First-principles data

With r2SCAN+rVV10, we obtain for a top Co atom (originally bonded to 5 Cl) carrying 1 H (the surface has 1 Cl fewer) on CoCl2(10-14) (1.49 nm² cell) (remark: another spin state is close in energy) a QTAIM charge of the Co atom of 1.15 e, an outward displacement of the Co atom of -0.40 Å, a shortest bond length between the Co atom and the surface of 2.34 Å and a number of surface bonds retained by the Co atom of 4. Calculations on the reaction RuO4 → RuO2* + O* + O* (in which further bonds part too) on TiN (100), bare (1.16 nm² of surface per supercell) with r2SCAN+rVV10 (remark: this method missed its lab check on barriers; a higher saddle may lie on the way; other bonds change too; the adsorbed molecule has a nearly broken bond) yield an activation energy from the adsorbed state of 1.77 eV. With DFT-r2SCAN, we obtain for an O atom (bonded to 2 In and 2 Zn; 2.53 Å from the defect) at an O vacancy holding two H (charge +2; as one H on metal and a hydroxyl; the missing O was bonded to 2 In and 1 Ga; nearest metals Ga at 1.7 Å, In at 2.0 Å, In at 2.4 Å, Ga at 3.3 Å and Zn at 3.8 Å) in low-density amorphous InGaZnO$_{4}$ (4.75 g/cm³) (remark: such values missed their lab check; a learned potential made the glass) a ¹⁷O quadrupole coupling C_Q (eQV_zz/h) of 3.75 MHz and an asymmetry parameter η of the electric field gradient tensor of 0.43. Calculations on the reaction Ru(dmbd)(CO)3* + O* → Ru(CH3C(CH)C(CH2)CH3)(CO)3* + OH* on Ru(0001) (dmbd: 2,3-dimethylbutadiene) with rev-vdW-DF2 (remark: this method missed its lab check; a ligand is bound by another atom than usual) yield an E$_{a}$ relative to separately adsorbed reactants of 1.93 eV.